DFT results

With HSE06, we obtain for the complex formed by a tin-on-hafnium substitution and a carbon-on-oxygen substitution (Sn_{Hf}–C_{O}) in m-hafnium(IV) oxide (charge -1, spin 1/2, on the O site with 4 Hf at a mean 2.20 Å, about C1 symmetry, nucleus: O with 4 Hf at 2.14 to 2.23 Å, 2.73 Å from the atom with the most spin) (remark: this charge is never the stable one) a net p spin on the atom (in its PAW sphere) of 0.017 electrons.